Computed values

[rev-vdW-DF2] α-cristobalite SiO2(101) with 4.9 single silanols per nm², band of the O-H stretch of OH bonded to Hf (the 3rd highest in wavenumber of 3 such; one mode per cell) at the reacting site before the step Hf-O-H* + AlMe3 → Hf-O-AlMe2* + CH4 (earlier: HfCl4 binds at O-H and loses Cl as HCl, then H2O replaces the grafted group's Cl with OH, releasing HCl (three times)), 1.6 nm² cell (remark: such values missed their lab check in r2SCAN+rVV10): harmonic wavenumber = 3683 cm-1
[r2SCAN+rVV10] clean Si(100)-p(2×2) with buckled dimers, band of the C-H stretch of CH3 bonded to N (the lower in wavenumber of 2 such; one mode per cell) at the reacting site after the step HfCp(NMe2)3 → Hf(C5H5)(NMe2)2* + NMe2*, cell area 1.2 nm² (remark: the product may have lower forms): harmonic wavenumber = 2910 cm-1, anharmonic wavenumber (Morse estimate) = 2770 cm-1, harmonic wavenumber with D in place of H = 2096 cm-1
[PBEsol] amorphous InGaZnO4 surface with 6.9 OH groups per nm², band of the rock of CH3 bonded to Si (the highest in wavenumber of 3 such; 2 modes per cell) at the reacting site before the step O-H* + O-SiMe2(NMe2)* → (O)2SiMe2* + HNMe2 (earlier: SiMe2(NMe2)2 binds at O-H and loses NMe2 as HNMe2), cell area 1.2 nm² (remark: such values missed their lab check in r2SCAN+rVV10; one small patch, and a learned potential made the glass): harmonic wavenumber (intensity-weighted mean) = 814 cm-1
[r2SCAN+rVV10] Ru(0001) covered by a quarter monolayer of hcp-hollow O in a (2×2) structure, band of the antisymmetric Ti-O stretch of O bonded to three Ru and Ti (mixed with the Ru-O stretch of O bonded to three Ru and Ti; symmetric Ti-N stretch of N bonded to two C and Ti; one mode per cell) at the reacting site after the step Ti(NMe2)4 → Ti(NMe2)3* + NMe2*, cell area 1.0 nm² (remark: such values missed their lab check in r2SCAN+rVV10; the product may have lower forms): harmonic wavenumber = 568 cm-1, harmonic wavenumber with D in place of H = 562 cm-1
[RPBE at r2SCAN's lattice] o-HfO2 [Pca2_1, #29], carbon–carbon defect pair (C_O–C_O), charge -1, at a 4-fold site of O, C1 symmetry, local vibrational mode: the 2nd highest of 2, an asymmetric Hf-C-Hf stretch (remark: its lab check passed, but had no case like this; may lie within the host's longitudinal optical band): harmonic wavenumber = 815 cm-1
[r2SCAN] sapphire (Al2O3), carbon–gallium defect pair (C_O–Ga_Al), charge +3, C1 symmetry, local vibrational mode: the highest of 2 (remark: its lab check passed, but had no case like this): harmonic wavenumber = 1059 cm-1, harmonic wavenumber (¹³C in place of ¹²C at the defect's C) = 1032 cm-1, harmonic wavenumber (¹⁸O in place of ¹⁶O at an O 1.41 Å from the defect's C) = 1045 cm-1
[rev-vdW-DF2] β-Si3N4(0001) with 6.0 NH2 and 6.0 NH per nm², band of the antisymmetric Si-N stretch of N bonded to Hf and two Si (one mode per cell) at the reacting site before the step N-H* + N-Hf(NH2)3* → (N)2Hf(NH2)2* + NH3 (earlier: HfCl4 binds at N-H and loses Cl as HCl, then NH3 replaces the grafted group's Cl with NH2, releasing HCl (three times)), 1.5 nm² cell (remark: such values missed their lab check in r2SCAN+rVV10): harmonic wavenumber = 1021 cm-1
[RPBE] 2H-MoS2 [P63/mmc], Cl on S's site next to N on S's site, 2H polytype, at the measured lattice, charge 0, C3v symmetry, local vibrational mode: the 2nd highest of 3: harmonic wavenumber = 547 cm-1
[r2SCAN] 2H-WS2, nitrogen at the sulfur position (N_S), 2H polytype, at the measured lattice, charge -1, C3v symmetry, local vibrational mode: the 2nd highest of 3, 2-fold degenerate: harmonic wavenumber = 585 cm-1, harmonic wavenumber (from the fewer displacements used to compare functionals) = 588 cm-1, harmonic wavenumber (¹⁵N in place of ¹⁴N at the defect's N) = 566 cm-1
[PBEsol] bare (111)-oriented Ir, band of the skeletal bend at C bonded to three C and Pt (mixed with the skeletal bend at CH bonded to two C, Ir and Pt; Ir-C stretch of CH2 bonded to C and Ir; the 2nd highest in wavenumber of 3 such; one mode per cell) at the reacting site after the step Pt(MeCp)Me3 → C9H15Pt* + H* (Pt(MeCp)Me3 dissociates at a C-H bond of the ring's methyl), cell area 1.0 nm² (remark: such values missed their lab check in r2SCAN+rVV10; the product may have lower forms): harmonic wavenumber = 568 cm-1